Within vdW-DF3-opt1, NiAs-type NbS (+3% biaxial strain in the (10-10) plane) (remark: without LO-TO splitting) is found to have a highest Γ-point phonon frequency of 358 cm-1.